DFT-HSE06 predicts that double perovskite Ba2MgWO6 [Fm-3m] has an energy of formation of -2.79 eV/atom.